DFT results

Compound  Symmetry  Case  Theory  HSE06 mean hole effective mass m_h* [m0]
Li6Mg2SnSe6  R-3  carriers: holes  HSE06 with spin-orbit coupling where it matters, averaged at 300 K, over all directions  1.11
Ag8SF6  R-3  -  HSE06 with spin-orbit coupling where it matters, averaged at 300 K, over all directions  1.63